Q: What does r2SCAN+rVV10 give for C10H4N2S6 [P-1]?
A: The mean Bader basin volume (C) is 9.5 Å³, the mean Bader basin volume (H) is 5.8 Å³, the mean Bader basin volume (N) is 21.1 Å³ and the mean Bader basin volume (S) is 24.0 Å³.

Q: What does DFT-r2SCAN give for ordered Hf0.75Zr0.25Rh [#166]?
A: The mean Bader basin volume (Hf) is 13.2 Å³, the mean Bader basin volume (Zr) is 14.3 Å³ and the mean Bader basin volume (Rh) is 21.4 Å³.

Task: estimate the DFT-r2SCAN result for Ca12Sr2Ba5 [#2].
Answer: mean Bader basin volume (Ba) 47.4 Å³, mean Bader basin volume (Sr) 37.2 Å³ and mean Bader basin volume (Ca) 54.4 Å³

Q: What does DFT-r2SCAN give for ordered Mg0.25Zn0.75Se [#121]?
A: The mean Bader basin volume (Mg) is 6.8 Å³, the mean Bader basin volume (Zn) is 14.8 Å³ and the mean Bader basin volume (Se) is 34.4 Å³.

Q: What does DFT-r2SCAN give for Ag2Pd9Y [#123]?
A: The mean Bader basin volume (Y) is 12.9 Å³, the mean Bader basin volume (Pd) is 16.6 Å³ and the mean Bader basin volume (Ag) is 15.1 Å³.

Q: What does DFT-r2SCAN give for Zn2TiZr2 [#65]?
A: The mean Bader basin volume (Zr) is 19.1 Å³, the mean Bader basin volume (Ti) is 16.9 Å³ and the mean Bader basin volume (Zn) is 19.4 Å³.

Task: estimate the r2SCAN+rVV10 result for C20H22Ag2F12O4S4 [#2].
Answer: mean Bader basin volume (Ag) 20.6 Å³, mean Bader basin volume (H) 6.0 Å³, mean Bader basin volume (C) 7.7 Å³, mean Bader basin volume (O) 16.0 Å³, mean Bader basin volume (S) 22.3 Å³ and mean Bader basin volume (F) 14.9 Å³

Task: estimate the DFT-r2SCAN result for GaPt3La2Ge4 [#115].
Answer: mean Bader basin volume (La) 21.4 Å³, mean Bader basin volume (Pt) 23.5 Å³, mean Bader basin volume (Ga) 16.8 Å³ and mean Bader basin volume (Ge) 16.6 Å³

Q: What does r2SCAN+rVV10 give for ordered Hg0.75Zn0.25Se [#121]?
A: The mean Bader basin volume (Hg) is 26.8 Å³, the mean Bader basin volume (Zn) is 15.0 Å³ and the mean Bader basin volume (Se) is 30.5 Å³.

Task: estimate the DFT-r2SCAN result for HfTiP2 [P-3m1].
Answer: mean Bader basin volume (Hf) 13.0 Å³, mean Bader basin volume (Ti) 9.8 Å³ and mean Bader basin volume (P) 22.1 Å³

Task: estimate the r2SCAN+rVV10 result for C6H13InO3 [#1].
Answer: mean Bader basin volume (In) 17.4 Å³, mean Bader basin volume (H) 7.2 Å³, mean Bader basin volume (C) 9.6 Å³ and mean Bader basin volume (O) 15.0 Å³

Task: estimate the DFT-r2SCAN result for tetragonal PdF2.
Answer: mean Bader basin volume (Pd) 15.0 Å³ and mean Bader basin volume (F) 13.6 Å³

Q: What does DFT-r2SCAN give for CuK3O3 [#2]?
A: The mean Bader basin volume (K) is 19.4 Å³, the mean Bader basin volume (Cu) is 12.2 Å³ and the mean Bader basin volume (O) is 16.1 Å³.

Task: estimate the DFT-r2SCAN result for SnZr2Sc [#63].
Answer: mean Bader basin volume (Sc) 13.8 Å³, mean Bader basin volume (Zr) 21.4 Å³ and mean Bader basin volume (Sn) 38.8 Å³

Task: estimate the DFT-r2SCAN result for TiP2O7 [P21/c].
Answer: mean Bader basin volume (Ti) 6.7 Å³, mean Bader basin volume (P) 2.8 Å³ and mean Bader basin volume (O) 16.0 Å³

Task: estimate the DFT-r2SCAN result for Al2Ag2Ba [#129].
Answer: mean Bader basin volume (Ba) 26.8 Å³, mean Bader basin volume (Ag) 29.0 Å³ and mean Bader basin volume (Al) 17.0 Å³